Simulation summary

With r²SCAN+SOC, we obtain for Y2OCl3 (C2/m, No. 12) a r2SCAN Eg w/ SOC of 1.37 eV.
With r²SCAN+SOC, we obtain for PbLi2I4 (C2/m, No. 12) a r2SCAN Eg w/ SOC of 2.12 eV.
Calculations on glaserite-type Mo2NaK3O8 (P-3m1, No. 164) with r²SCAN+SOC yield a r2SCAN Eg w/ SOC of 4.96 eV.
With r²SCAN+SOC, we obtain for Bi2Sr2Te5 (P-3m1, No. 164) a r2SCAN Eg w/ SOC of 0.00 eV.
Calculations on NaScSiO4 (Pnma) with r²SCAN+SOC yield a r2SCAN Eg w/ SOC of 5.07 eV.
With r²SCAN+SOC, we obtain for Na2Mo2O11Se2 (C2/c, No. 15) a r2SCAN Eg w/ SOC of 2.91 eV.
Calculations on CaSrTe2 (R-3m, No. 166) with r²SCAN+SOC yield a r2SCAN Eg w/ SOC of 1.74 eV.
With r²SCAN+SOC, we obtain for SnK2As2 (Ibam, No. 72) a r2SCAN Eg w/ SOC of 1.35 eV.
With r²SCAN+SOC, we obtain for C8H6FKO3 (P2_1/c, No. 14) a r2SCAN Eg w/ SOC of 3.78 eV.
With r²SCAN+SOC, we obtain for Bi2Po2S (R-3m, No. 166) a r2SCAN Eg w/ SOC of 0.00 eV.
Calculations on Na3AlP2 (Ibam) with r²SCAN+SOC yield a r2SCAN Eg w/ SOC of 1.87 eV.
With r²SCAN+SOC, we obtain for Y2TeS2 (Immm, No. 71) a r2SCAN Eg w/ SOC of 2.07 eV.
Calculations on (NH4)2Mg3(SO4)3(OH)2·2H2O (Cmc2_1, No. 36) with r²SCAN+SOC yield a r2SCAN Eg w/ SOC of 6.01 eV.
As measured, GeS (orthorhombic distorted rocksalt, Pnma) has a band gap of 1.7 eV. With r²SCAN+SOC, we obtain for GeS (P63mc) a r2SCAN Eg w/ SOC of 0.60 eV.
Calculations on C28H30O2S2 (P-1, No. 2) with r²SCAN+SOC yield a r2SCAN Eg w/ SOC of 0.74 eV.
With r²SCAN+SOC, we obtain for CuAsTe3 (Cmc21) a r2SCAN Eg w/ SOC of 0.00 eV.
With r²SCAN+SOC, we obtain for C10H11CdNO8 (P-1, No. 2) a r2SCAN Eg w/ SOC of 2.97 eV.
With r²SCAN+SOC, we obtain for In2NaRbBr4 (P2/m, No. 10) a r2SCAN Eg w/ SOC of 2.44 eV.
With r²SCAN+SOC, we obtain for Ca7H12Cl2 (P-6, No. 174) a r2SCAN Eg w/ SOC of 4.24 eV.
Calculations on YTeAt (Pmmn, No. 59) with r²SCAN+SOC yield a r2SCAN Eg w/ SOC of 1.09 eV.
With r²SCAN+SOC, we obtain for NbLiSiO5 (C2/c, No. 15) a r2SCAN Eg w/ SOC of 3.52 eV.
Calculations on GaLiRb2Br6 (Fm-3m, No. 225) with r²SCAN+SOC yield a r2SCAN Eg w/ SOC of 1.68 eV.
With r²SCAN+SOC, we obtain for Na2InSbSe4 (P2/m) a r2SCAN Eg w/ SOC of 0.63 eV.
Calculations on C5H9FN2O3 (P212121) with r²SCAN+SOC yield a r2SCAN Eg w/ SOC of 5.06 eV.
With r²SCAN+SOC, we obtain for LaRb5O4 (Pmmn, No. 59) a r2SCAN Eg w/ SOC of 1.88 eV.
With r²SCAN+SOC, we obtain for C14H15NO5 (P1, No. 1) a r2SCAN Eg w/ SOC of 2.98 eV.
With r²SCAN+SOC, we obtain for TaAg3Se2S2 (Cmm2, No. 35) a r2SCAN Eg w/ SOC of 1.94 eV.
Calculations on CdCaBaP2 (Cmc2_1, No. 36) with r²SCAN+SOC yield a r2SCAN Eg w/ SOC of 1.16 eV.
With r²SCAN+SOC, we obtain for MoNaKS4 (P2_1/m, No. 11) a r2SCAN Eg w/ SOC of 1.54 eV.
Calculations on VIrSn (F-43m) with r²SCAN+SOC yield a r2SCAN Eg w/ SOC of 0.49 eV.
Calculations on C12H19N5O2 (P-1, No. 2) with r²SCAN+SOC yield a r2SCAN Eg w/ SOC of 2.68 eV.
Calculations on CuNbP2O8 (P2_1/m, No. 11) with r²SCAN+SOC yield a r2SCAN Eg w/ SOC of 0.47 eV.